We ran MACE-MPA-0+D3(BJ) (machine-learned potential) on C8H5ClN4 (P-1) (at 4.5 GPa) and found that its lowest zone-centre optic mode frequency (negative when imaginary) is 56.93 cm^-1.

We ran r²SCAN on BaLaPd2P2 (P-3m1) (-2.4% biaxial strain in the (0001) plane) and found that its relative change in the (0001) interplanar spacing is 1.753 %.

We ran rev-vdW-DF2 on YOBr (R-3m) and found that its CBM effective mass is 1.25 m_e.

We ran PBEsol on Ge5Si8C (R3m) (-3% biaxial strain in the (0001) plane, other dimensions held) and found that its near-Fermi-level density of states (DOS, window half-width ≈ 0.4 eV) is 0.106 states/eV per atom, its strain energy is 24.87 meV per atom and its average in-plane stress (tensile positive) is -7.109 GPa.

We ran PBEsol on TiTaIrNi5 (Pmm2) (remark: doubtful) and found that its near-Fermi-level density of states (DOS, window half-width ≈ 0.2 eV) is 0.379 states/eV per atom.

Measurements on MoS2 (P63/mmc) find a formation enthalpy of -276.1 kJ/mol (single crystal, 298 K). We ran PET-MAD-S 1.6 (machine-learned potential) on MoS2 (R-3m) (remark: doubtful: it includes the strain energy of another functional's geometry) and found that its formation energy from the elements is -0.7 eV atom⁻¹.

We ran HSE06 on Zr4Pd4In2BiSb (I-4) and found that its cell volume per atom is 22 Å³/atom.

When C6H8N2O2 (P21/c) (+2% biaxial strain in the (010) plane, other dimensions held) is calculated with LDA, the calculated E_gap is 2.3 eV.

When KLaTi2O6 (Amm2) is calculated with PBEsol, the ρ_calc is 5.208 g/cc, the nearest-neighbor distance averaged over all atoms is 2.085 angstrom, the unit-cell parameter a is 7.804 angstrom, the unit-cell parameter b is 5.496 angstrom, the cell length c is 5.496 angstrom and the mean bond length between the Ti site and its 6 nearest neighbours is 1.954 angstrom.

When ordered Ta0.5Nb0.5Co2 (P-3m1) (P-3m1 order with 62% unlike pairs) is calculated with HSE06, the calculated E_gap is 0.0 eV.

When CuF2 (Cmce) (on the lattice of AuF2) is calculated with PBEsol+DMFT, the largest lasting magnetic moment of any d shell in the paramagnetic regime is 0.985 μB and the maximum equal-time d-shell moment is 0.995 μB.

When 6H-SiC (started as P63mc (form 2)) is calculated with non-SCC DFTB (tight binding), the total-energy difference E − E_R3m is -0.35 meV per atom.

When LuAlO3 (R3m) is calculated with HSE06+BSE (remark: doubtful), the lowest direct exciton binding energy is 0.588 eV.

As measured, unstrained AgGaSe2 (I-42d) has a band gap of 1.83 eV (direct). We ran OFR2 on AgGaSe2 (P42/m) (on the lattice of AgAlSe2) and found that its calculated Eg (direct) is 2.358 eV.

We ran PBEsol on ordered In1.5Ga2.5C3 (Pm) and found that its cell volume per atom is 14 Å³/atom.

We ran TPSS on Sn4Ge2S3Te3 (P3m1) and found that its calculated E_gap is 0.0 eV.

When C6H8Cl2N2Ni (P2/c) (at 1.5 GPa) is calculated with HSE06, the calculated Eg (direct) is 3.701 eV.

We ran HSE06+D3 on CH2As4 (P1) and found that its calculated E_gap is 1.7 eV.

We ran OFR2 on BaIrPtO6 (P312) (+1% biaxial strain in the (0001) plane) and found that its magnetic moment per atom is 0.3 μB/atom.

When ordered In0.8Al0.2P0.4Sb0.6 (Imm2) is calculated with PBEsol (remark: without LO-TO splitting), the maximum zone-center phonon frequency (no LO-TO splitting) is 338 cm^-1.

When MgZnC (F-43m) is calculated with HSE06+BSE, the median of the energy distribution of optical transitions is 4.580 eV.

We ran PBEsol+D3(BJ) on ordered Ga0.75Al0.25Se0.75S0.25 (P3m1) (at 1.5 GPa) and found that its calculated Eg (direct) is 1.279 eV.

We ran SCAN+rVV10 on SnPt3S4Se4 (P3m1) and found that its calculated E_gap is 0.2 eV.

When Ti3Ni2Ga3 (P-62m) is calculated with PBEsol, the cell volume per atom is 14 Å³/atom.